First-principles data

Formula; Symmetry; Functional; Main Raman peak position [cm-1]; Percent area of the most intense Raman band; Scattering efficiency of the strongest Raman line [×10⁻⁹ per cm per sr]; Combined scattering efficiency of all Raman-active modes [×10⁻⁹ per cm per sr]; ⟨ε∞⟩
La2Mo2O9; P1; r2SCAN; 850; 6; 130; 2100; 4.37